Simulation summary

Calculations on a surface Hf atom (bonded to 5 O, and to O of the adsorbate; 0.8 Å below the adsorbate-free surface's top heavy atom) beside intact adsorbed CO2 on clean monoclinic HfO2(001) surface (at a coverage of 0.95/nm²) with r2SCAN ΔSCF on r2SCAN+rVV10 geometries (remark: its lab check passed, but had no case like this; the surface is metastable, as it has a lower form; less sure for a transition metal in a compound) yield a XPS chemical shift of Hf 4f7/2 from the substrate component of 0.13 eV, a Hf 4f7/2 CLS in the initial-state approximation, relative to the substrate peak of -0.05 eV and a final-state contribution to the Hf 4f7/2 core-level shift relative to the substrate peak of 0.18 eV.